Simulation summary

* KCd2InS4 (space group I-42m): hybrid DFT (HSE06) calculated energy band gap 2.32 eV
* BaSr2AlO4F (space group I4/mcm), -1.6% biaxial strain in the (110) plane: hybrid DFT (HSE06) calculated energy band gap 6.12 eV
* Ta3W2 (space group C2/m): hybrid DFT (HSE06) calculated energy band gap 0.00 eV
* Sn2TiS2Se4 (space group P3m1): DFT (LDA) calculated energy band gap 0.00 eV
* ScNiAl2 (space group Cmcm), +1.2% uniaxial strain along [100]: N12 calculated energy band gap 0.00 eV
* Mn4Co3Ni (space group P4/mmm): DFT (LDA) calculated energy band gap 0.00 eV
* C6H5I2N (space group P212121), +2% biaxial strain in the (010) plane: r2SCAN+D3(BJ)-ATM calculated energy band gap 3.02 eV
* C8H5ClAs4 (space group P-1): DSH+SOC calculated energy band gap 2.57 eV
* LiCd2GaSe4 (space group I-42m): TASK calculated energy band gap 2.77 eV
* C10H9BrN2O (space group P-1): HSE06+D3 calculated energy band gap 4.07 eV
* C6H2Cl2O4 (space group P2_1/c): DFT (r2SCAN) calculated energy band gap 1.16 eV
* Hg3Zn3SeTe5 (space group P3m1): DFT-PBEsol calculated energy band gap 0.00 eV
* ZrTiSe3Te (space group Cm), at 3 GPa: TM calculated energy band gap 0.00 eV
* LiLa2AuO2S2 (space group P-4m2): RS-DDH calculated energy band gap 2.58 eV
* Cd2Sn2Sb3P (space group C2): hybrid DFT (HSE06) calculated energy band gap 0.34 eV
* MgZrPd2 (space group P63/mmc): HSE03 calculated energy band gap 0.00 eV
* Pb2CdSeO6 (space group Fm-3m): hybrid DFT (HSE06) calculated energy band gap 2.16 eV
* dolomite-type MgCdC2O6 (space group R-3), -4.5% uniaxial strain along [11-20]: hybrid DFT (HSE06) calculated energy band gap 5.68 eV
* 3R-WS2, +4.5% shear strain between [1-100] and [11-20]: rev-vdW-DF2 calculated energy band gap 0.97 eV; vs measured: unstrained WS2 (3R, R3m): optical gap = 2.07 eV
* YFeCd5 (space group P4/mmm), +1.6% biaxial strain in the (110) plane: HSE12 (remark: not the ground state) calculated energy band gap 0.00 eV
* Ru2VO6 (space group P-42_1m): hybrid DFT (HSE06) calculated energy band gap 0.00 eV
* VNi5 (space group C2/m), on the lattice of TiNi5: vdW-DF-cx calculated energy band gap 0.00 eV
* half-Heusler LiInSn (space group F-43m): DFT-PBEsol calculated energy band gap 0.00 eV
* CaBiSe2Br (space group C2/m), -1.5% biaxial strain in the (001) plane: DFT-PBEsol calculated energy band gap 1.60 eV
* Ba3IrO6 (space group C2/m), +2.4% biaxial strain in the (010) plane: PBEsol0 calculated energy band gap 2.33 eV
* corundum-type In2O3 (space group R-3c): M06-SX calculated energy band gap 3.07 eV; vs measured: optical gap = 3.7 eV (corundum (α))
* cubic CaSiO3 perovskite (space group Pm-3m): r2SCANh calculated energy band gap 5.86 eV
* Hf2S3Se (space group Pm): N12 calculated energy band gap 0.84 eV
* Y3TaO7 (space group Cmcm): hybrid DFT (HSE06) calculated energy band gap 5.07 eV
* HfScRu (space group Pmmm), -0.75% uniaxial strain along [010]: DFT (r2SCAN) calculated energy band gap 0.00 eV
* K6Fe2O5 (space group Cm), +1.6% uniaxial strain along [001], other dimensions held: hybrid DFT (HSE06) calculated energy band gap 2.64 eV
* SrCa3Mg4 (space group P4/mmm): PBEsol+SOC calculated energy band gap 0.00 eV